Task: estimate the r2SCAN+rVV10 result for initially bare tetragonal SrTiO3(001), TiO2-ended, after replacing 5.0 O per nm² by S (1.21 nm² surface cell) (remark: a rebuilt layer, which a real surface needn't reach; from a provisional projection).
Answer: mean ICOHP of the intact back bonds to O before the modification (lifted surface Sr bonded to 4 S of the added atoms) -0.69 eV and mean ICOHP of the intact back bonds to O after the modification (lifted surface Sr bonded to 4 S of the added atoms) -0.31 eV